First-principles data

compound, space group, case, functional, remark, result
HfO2:Ba (3.12 cat%) in the monoclinic P21/c phase with compensating V_O on 1.56% of sites, -, "clamped to the polar phase's (001) plane at -2% biaxial strain, in its own lowest orientation, one quasi-random Hf31BaO63 cell", r²SCAN, not checked against measurements, shortest lattice parameter of the pseudocubic cell 4.932 Å; median of the three pseudocubic lattice parameters 5.164 Å; largest pseudocubic lattice parameter 5.367 Å
4H-SiC, P63mc, "La migration by the interstitial mechanism, path: the lowest for long-range travel within one plane, charge +3", r²SCAN, not checked against measurements, "migration energy Em at ΔV/V0 = -1.5% (hydrostatic) 2.750 eV; migration energy Em at ΔV/V0 = +1.5% (hydrostatic) 2.836 eV; migration barrier Em (ε_biaxial = -2%, (001) plane) 2.750 eV; migration barrier Em (ε_biaxial = +2%, (001) plane) 2.853 eV; migration energy at -1% strain under uniaxial stress along [100], most favorable orientation 2.603 eV; migration energy at +1% strain under uniaxial stress along [100], most favorable orientation 2.739 eV"
NH2* dissociation into NH* and H* on the Si-terminated C49-TiSi2(021) surface (a < c < b), -, -, rev-vdW-DF2, this method missed its lab check, transition-state energy relative to the adsorbed reactant 1.16 eV
substitutional Ni at the Si site 0.6 Å below the Co/Si-terminated CoSi(100) surface, -, -, rev-vdW-DF2, this method missed its lab check on pure metals; the clean slab may be magnetic, substitution energy relative to bulk Si and ferromagnetic bulk Ni 1.52 eV